{"compound": "baddeleyite (zirconium dioxide)", "system": "Hf_Zr-Vac_O, charge +2, on the O site with 3 Zr at 2.05 to 2.16 Å, atom: Zr with 6 O at 2.04 to 2.22 Å, 2.3 Å from the defect", "method": "HSE06 ΔSCF on r2SCAN geometries", "remark": "such values missed their lab check, which had only other elements", "ΔEB(Zr 3d) relative to the perfect crystal [eV]": 0.51}